r²SCAN run on carrollite (copper cobalt sulfide) finished: ħω_max = 51 meV